silver indium tin selenide (AgIn4SnSe8) (R3m) | r2SCAN+rVV10 | free-carrier plasma energy without interband screening 2.10 eV | smallest eigenvalue of the unscreened plasma frequency tensor 1.96 eV | lowest plasmon frequency 15.48 eV | onset of interband transitions 0.44 eV | opaque-surface solar absorptance α_sol 74 % | fraction of daylight transmitted by a 10-nm-thick film 63 %
V2MoFe (P4/mmm) | r²SCAN | free-carrier plasma energy without interband screening 5.63 eV | smallest eigenvalue of the unscreened plasma frequency tensor 5.57 eV | lowest plasmon frequency 10.86 eV | opaque-surface solar absorptance α_sol 38 % | fraction of daylight transmitted by a 10-nm-thick film 13 % | spectral width of the indefinite-permittivity range 0.00 eV
Ti-Ta-Nb-Mo compound Ti4Ta2NbMo2 (P-1) | r²SCAN | free-carrier plasma energy without interband screening 3.98 eV | smallest eigenvalue of the unscreened plasma frequency tensor 3.58 eV | lowest plasmon frequency 10.07 eV | plasmonic quality factor −ε_1/ε_2 at 633 nm 0.24 | opaque-surface solar absorptance α_sol 36 % | fraction of daylight transmitted by a 10-nm-thick film 25 %
La-Cu-Zn compound La2Cu2Zn3 (C2/m) | r²SCAN | free-carrier plasma energy without interband screening 3.81 eV | smallest eigenvalue of the unscreened plasma frequency tensor 3.07 eV | lowest plasmon frequency 12.08 eV | plasmonic quality factor −ε_1/ε_2 at 633 nm 0.44 | opaque-surface solar absorptance α_sol 33 % | fraction of daylight transmitted by a 10-nm-thick film 22 %